We ran PBEsol on cubic F₆InKRb₂ ((001) biaxial strain, ε = +1.2%) and found that its harmonic average of the effective mass of holes over crystal directions is 2.202 m_0, its energy difference ΔE with respect to the unstrained lattice is 0.825 meV/atom and its ⟨σ∥⟩ (tension positive) is 0.994 GPa.

We ran PW91 on rhombohedral AlBi₂FeO₆ [R3, No. 146] (uniaxially strained by +3% along [0001]) and found that its calculated band-gap energy is 1.0 eV.

When ScNbC2 [R-3m] is calculated with MACE-MPA-0 (machine-learned potential), the bulk modulus is 218 GPa.

When rhombohedral Cd₆PbS₇ [R3m, No. 160] is calculated with PBE, the me* is 0.21 m_0.

When tetragonal ordered Sn₀.₂₅Si₀.₇₅Se₂ [P-4, No. 81] is calculated with LDA (remark: doubtful), the harmonic average of the effective mass of holes over crystal directions is 0.525 m_0.

We ran LDA on tetragonal AuInSe₂ [P-4m2, No. 115] and found that its formation energy from the elements is -0.2 eV atom⁻¹.

We ran SCAN on tetragonal N₂NbRu [P4/mmm, No. 123] and found that its density of states within about 0.2 eV of the Fermi energy is 0.287 states/eV per atom and its Fermi velocity averaged over the Fermi surface is 6.236 10⁵ m/s.

When Si2GeSn [P3m1] is calculated with PET-MAD-S 1.6 (machine-learned potential) (remark: without LO-TO splitting), the highest Γ-point phonon frequency is 456 cm^-1.

When orthorhombic Ni₆Pd [Immm, No. 71] is calculated with PBE, the net magnetization is 0.6 μB per atom.

We ran LDA on orthorhombic ordered Hf₀.₂₅Zr₀.₇₅Se₂ [C222, No. 21] and found that its volume is 25 A^3/atom.

We ran PBE on Ni4ZnO5 [Immm] and found that its volume is 10 A^3/atom.

When PtSe2 [P-3m1] (on the lattice of PtS2) is calculated with PBE, the density of states within about 0.2 eV of the Fermi energy is 0.274 states/eV per atom.